Calculated properties

TaFeTe2 (P3m1) (spins parallel) was studied in r2SCAN+D3(BJ), where its total magnetic moment per atom equals 0.24 μB per atom.
Within PET-OMAD-S (machine-learned potential), CdPb4S4Se (R3m) is found to have an incompressibility of 56 GPa.
orthorhombic Ag1 Cu1 O4 Pd1 (Imma) was studied in MACE-MPA-0 (machine-learned potential), where its cell volume per atom equals 12.4 Å³/atom.
Within r2SCAN meta-GGA, orthorhombic Ca4 Ir2 N4 Pd1 Pt1 (Fmmm) is found to have a cell length a of 7.429 Å, a cell parameter along the b axis of 7.619 Å, a unit-cell parameter c of 14.24 Å, a density ρ of 7.434 g/cm³ and a mean nearest-neighbor separation of 2.110 Å.
monoclinic Co4 Cu5 Ni1 (P2/m) was studied in DFT (PBEsol), where its total magnetic moment per atom equals 0.69 μB per atom.
Within r2SCAN meta-GGA, tetragonal Co1 Ir6 Ru1 (P4/mmm) (at 10 GPa) is found to have a volume change of -2.578 %.
Within PET-MAD-S 1.6 (machine-learned potential), trigonal Al1 B1 N1 Sb1 (P3m1) is found to have a formation energy per atom of -0.09 eV/atom.
Within r2SCAN meta-GGA, FeCo3Ni3 (I4mm) is found to have a formation energy per atom of -0.03 eV/atom.
Within r2SCAN+D3(BJ), orthorhombic C4H6N2Te2Ge (Pmmn) (at 3 GPa) is found to have a maximum first-shell bond length around germanium of 1.917 Å and a volume change of -19.62 %.
Within PBEsol+SOC, Ba2NiN2 (I4/mmm) is found to have a total magnetic moment per atom of 0.39 μB per atom.
Within HISS, alpha-niobium dioxide (I41/a) is found to have a stiffness matrix element C33 of 453.7 GPa, a stiffness matrix element C44 of 102.4 GPa, a Poisson's ratio νH in the Hill approximation of 0.312, a speed of sound (longitudinal, polycrystalline) of 8.306 km s⁻¹, a transverse elastic wave velocity in the polycrystal of 4.338 km s⁻¹ and an elastic Debye temperature θD of 639.5 K. Experiment gives it a C33 of 388 GPa (low-temperature phase (distorted rutile), single crystal, low temperature), a C44 of 94 GPa (low-temperature phase (distorted rutile), single crystal, low temperature), a Poisson's ratio of 0.318 (tetragonal, 298 K, Hill average from single-crystal constants, ultrasonic pulse), a longitudinal speed of sound of 7.877 km/s (tetragonal, 298 K, Hill average from single-crystal constants, ultrasonic pulse), a transverse speed of sound of 4.069 km/s (tetragonal, 298 K, Hill average from single-crystal constants, ultrasonic pulse) and a Debye temperature of 597.1 K (tetragonal, 298 K, from elastic constants, Hill average from single-crystal constants, ultrasonic pulse).
Within PET-OMAD-S (machine-learned potential), hexagonal Al3 Re1 Si2 Zr3 (P-62m) is found to have a cell volume per atom of 16.9 Å³/atom.
Within DFT-LDA, tetragonal Sb1 Sr1 Zr1 (I4/mmm) (+2.4% biaxial strain in the (001) plane) is found to have a calculated bandgap energy of 0.00 eV.
C17H13F3O5S (P-1) was studied in rVV10, where its harmonic average of the effective mass of holes over crystal directions equals 2.104 m0.
tetragonal In1 Pd2 Sn1 (P4/mmm) was studied in MACE-MPA-0 (machine-learned potential), where its lowest q = 0 optical phonon frequency ν_opt (minus sign if imaginary) equals 42.22 cm-1.
rhombohedral Al3 B1 Ga2 N6 (R3) was studied in SCAN+rVV10, where its harmonic average of the effective mass of holes over crystal directions equals 0.704 m0.
Within DFT (PBEsol), tetragonal Pd2 Sn2 U1 (I4/mmm) is found to have a formation energy per atom of -0.20 eV/atom.
Within SCAN+rVV10, CuTa2Sb3 (P-4m2) is found to have a cell volume per atom of 19.1 Å³/atom.
Within HSE06 hybrid DFT, MgMoN2 (P63/mmc) (-0.5% uniaxial strain along [11-20]) is found to have an effective mass of electrons of 0.51 m0.
trigonal Hf4 S9 Se1 Sn1 (P3m1) was studied in HSE06+D3, where its cell volume per atom equals 23.2 Å³/atom.
trigonal Cd6 S2 Se1 Te3 (P3m1) (-2.4% biaxial strain in the (10-10) plane, other dimensions held) was studied in vdW-DF-cx (remark: doubtful: the gap is so narrow that the bands may be crossed or inverted), where its calculated bandgap energy equals 0.08 eV.
Within GW (G₀W₀@r2SCAN), a sheet of Sn4Se3Te is found to have a calculated direct band gap of 2.073 eV.
Within HSE06 hybrid DFT, AgBiSb2Te4 (Pmmm) is found to have a calculated bandgap energy of 0.00 eV.
Within MACE-MPA-0 (machine-learned potential), hexagonal Al3 Mn1 Ni1 Pt1 Zr3 (P-6) is found to have a GH of 49.84 GPa, an aggregate Young's modulus Y (VRH) of 132.7 GPa, a stiffness matrix element C11 of 190.6 GPa, a stiffness matrix element C12 of 82.75 GPa, a stiffness matrix element C13 of 119.7 GPa and a stiffness matrix element C33 of 153.2 GPa.